α-cristobalite SiO2(101) surface with 4.9 single silanol groups per nm², band of the bend of OH bonded to Si (mixed with the Si-O stretch of OH bonded to Si; motion of the slab's own bonds; one mode per cell) at the reacting site before the step O-H* + Si(nPr)Cl3 → O-Si(nPr)Cl2* + HCl, 1.6 nm² surface cell by PBEsol (remark: not checked against measurements) → infrared intensity I_⊥ (per cell, field perpendicular to the surface plane) 11 km/mol